First-principles data

reaction RhF6(g) + 5/2 SiH2Cl2(g) → RhSi(s) + 3/2 SiF4(g) + 5 HCl(g) / ωB97M(2) with measured sublimation enthalpies and rev-vdW-DF2's formation energy of the solid (remark: the same calculation in ωB97M-V missed its lab check) / reaction enthalpy at 298 K -15.62 eV
amorphous Ga-Zn oxide (Ga:Zn = 1:2), Zn atom (bonded to 4 O at 1.89 to 2.08 Å), defect-free, quenched sample 1 / r2SCAN (remark: such values missed their lab check; a learned potential made the glass) / quadrupole coupling C_Q of ⁶⁷Zn 17.6 MHz / field-gradient asymmetry η 0.81
AlN (space group P63mc), ordered alloy with Ga on 1 of 4 Al sites, wurtzite structure, neutral Al3GaN4 cell of symmetry P3m1, Ga fills whole (0001) planes, in shear on (10-10) along [-12-10], other stresses relaxed / HSE06 on r2SCAN geometries (remark: on a coarse k-mesh that may miss the band edges) / band gap (from the highest filled to the lowest empty level, so zero if the guest adds carriers, at r2SCAN's highest stress) 3.91 eV
non-crystalline Ta$_{2}$O$_{5}$, one H2O molecule, lowest-energy site in one cell, centered 2.08 Å from the nearest atom of the pristine glass, shortest contact H–O 1.52 Å / PBE0-D3(BJ) on r2SCAN+rVV10 geometries (remark: not checked against measurements; a learned potential made the glass; for the intact gas, which may also react with the glass) / solution energy (from the free gas, negative if bound) -1.26 eV
the gas-phase ion-pair formation e⁻ + GaCl → Ga⁺ + Cl⁻ + e⁻ / ωB97M-V//ωB97X-D3(BJ) (remark: not checked against measurements) / thermochemical threshold energy at 0 K 7.08 eV
step-and-terrace 4H-SiC(0001) surface, H-covered, with a step height of one bilayer, reaction SiH2(g) + H* → SiH3* (insertion in a surface bond) at a surface C atom at a step's edge, 2.62 nm² supercell / r2SCAN+rVV10 / Si-C distance at the transition state (a bond that the reaction forms) 2.35 Å / Si-H distance at the transition state (a bond that the reaction forms) 1.52 Å / C-H distance at the transition state (a bond that the reaction breaks) 1.57 Å / lower bound on the transition state's imaginary frequency 1113 cm-1
reaction SeOBr$_{2}$(g) + e⁻ → SeBr$_{2}$⁺(g) + O⁻(g) + e⁻ / CCSD(T)//ωB97X-D3(BJ) (remark: not checked against measurements) / thermochemical threshold energy at 0 K 11.14 eV
free-standing (011) slab of polar orthorhombic (Pca21) Hf$_{0.5}$Zr$_{0.5}$O$_{2}$ with 8 cation layers, polar axis c, Hf and Zr in alternate planes, at -1.5% biaxial strain, with 1 × (OH⁻ added on the positive face and H⁺ added on the negative face) per 36 Å² cell / r2SCAN+rVV10 (remark: not checked against measurements) / mean bond length of O bound to 2 cations (at the polarization's positive face) 1.98 Å / mean Bader charge of O bound to 2 cations (at the polarization's positive face) -1.25 e / mean bond length of O bound to 3 cations (at the polarization's positive face) 2.09 Å / mean Bader charge of O bound to 3 cations (at the polarization's positive face) -1.29 e / mean bond length of OH bound to 1 cation (at the polarization's positive face) 1.95 Å / mean Bader charge of OH bound to 1 cation (at the polarization's positive face) -0.65 e
polar orthorhombic ZrO$_{2}$ (space group Pca2_1) with compensating V_O on 3.12% of O sites and Sr on 6.25% of cation sites, the dopants filling adjacent cation planes normal to the b axis in turn, fully relaxed Zr$_{30}$Sr$_{2}$O$_{62}$ supercell / PBEsol (remark: not checked against measurements) / lattice constant a 5.277 Å / lattice constant b 5.058 Å / lattice constant c 5.119 Å
InGaZnO$_{4}$ quenched into the amorphous state at 270 K ps⁻¹, Zn atom (bonded to 4 O at 1.89 to 2.09 Å), defect-free, melt-quenched sample 3 / r2SCAN with semicore states (remark: such values missed their lab check; a learned potential made the glass) / quadrupole coupling C_Q of ⁶⁷Zn 21.6 MHz
α-cristobalite SiO$_{2}$(101) surface with 4.9 single silanol groups per nm², loss peak (mostly the bend of OH bonded to Si) in the infrared difference spectrum (after less before, reacting groups only, field normal to the surface, 20 cm-1 line width) of the step O-Hf(C5H5)(NMe2)2* → O-HfH(C5H5)(NMe2)* + MeN=CH2 (earlier: HfCp(NMe2)3 binds at O-H and loses NMe2 as HNMe2), 1.6 nm² surface cell / r2SCAN+rVV10 (remark: such values missed their lab check in r2SCAN+rVV10; the product may have lower forms) / harmonic wavenumber 1187 cm-1
TaBr$_{5}$ on Si-terminated TaSi$_{2}$(10$\bar{1}$2) / detailed balance with unit sticking on optB88-vdW//rev-vdW-DF2 (remark: the same calculation in rev-vdW-DF2 missed its lab check on binding energies; some starts fell apart, so it may be short-lived) / log10 of the desorption rate constant in s⁻¹ (200 °C) -2.2 / log10 of the desorption rate constant in s⁻¹ (300 °C) 1.3 / log10 of the desorption rate constant in s⁻¹ (400 °C) 3.7
a single Ru adatom on Mg(0001) / RPBE (remark: the same calculation in r2SCAN+rVV10 missed its lab check on metal adatoms; the adatom is metastable, as it's lower once it enters or rearranges the surface; functionals disagree on its spin) / adsorption energy from the free atom (negative if bound) -3.094 eV
NH$_{2}$* → NH* + H* on W(110) / RPBE//rev-vdW-DF2 / activation barrier from the adsorbed reactant 0.66 eV
single gas-phase pair of neutral P and Au atoms, lowest-energy electronic solution found, vs. two non-interacting atoms / scalar-relativistic ωB97M-V (remark: not checked against measurements) / interaction energy (0.6 Å apart) 935.9 eV / interaction energy (0.7 Å apart) 557.1 eV / interaction energy (0.8 Å apart) 343.4 eV / interaction energy (0.9 Å apart) 211.6 eV / interaction energy (1 Å apart) 130.5 eV / interaction energy (1.1 Å apart) 80.63 eV
a-InZnO (In:Zn = 1:3), O atom (bonded to 2 In and 2 Zn; 3.20 Å from the defect) at an O vacancy (charge 0; the missing O was bonded to 1 In and 3 Zn; nearest metals Zn at 1.7 Å, In at 1.9 Å, Zn at 2.1 Å, Zn at 2.4 Å and Zn at 3.2 Å) / HSE06 on r2SCAN geometries (remark: such values missed their lab check; a learned potential made the glass; it may ionize in a larger cell) / quadrupole coupling C_Q of ¹⁷O 1.50 MHz